δ-Al3Ni2, (11-20) surface, 6.0 Å film by PBEsol → work function 4.7 eV
Zr4GaSnC2 in P-6m2, (11-20) surface, 6.6 Å film by LDA → work function 3.4 eV
MgLaPd2Al in P4/nmm, #129, (1 0 0) surface, 10.7 Å film by HSE06 → work function 3.4 eV
TiTaMn, (110) slab, about 11 Å thick by OFR2 → work function 4.5 eV
Y3Cu2Zn4 in C2/m, #12, (1 1 0) surface, 7.9 Å film by PBEsol → work function 3.7 eV
Zr6In2N in Fm-3m, #225, (1 1 1) surface, 10.3 Å film by PBEsol → work function 4.1 eV
Ag5Cu in Amm2, #38, (0 1 0) surface, 4.2 Å film by PBEsol → work function 4.4 eV
Pu2Pd2In in P4/mbm, #127, (1 0 1) surface, 5.2 Å film by PBEsol (remark: not the ground state) → work function 3.5 eV
Ru2Co3Ni2 in Cm, #8, (0 1 0) surface, 5.3 Å film by r²SCAN (remark: doubtful) → work function 4.6 eV
Ti2Ni2CuAl5 in P4/mbm, #127, (1 0 0) surface, 17.4 Å film by PBEsol → work function 4.4 eV
Mo2CoNi2Si4 in P-3m1, #164, (10-10) surface, 13.0 Å film by PBEsol → work function 4.8 eV
Ru3CoNi2 in Cm, #8, (0 1 0) surface, 6.5 Å film by BEEF-vdW → work function 4.8 eV
IrRh4 in R-3m, #166, (10-11) surface, 6.9 Å film by HSE06 → work function 4.7 eV
Hf2WTiO8 in Immm, #71, (0 0 1) surface, 10.1 Å film by PBEsol (remark: doubtful) → work function 3.7 eV
ZrReSe4 in C2/m, #12, atomically thin sheet, 1 layer by MS-PBEl → work function 5.3 eV
In2AlSb3 in Pmmn, #59, (1 0 0) surface, 5.0 Å film by HSE06 (remark: doubtful) → work function 4.5 eV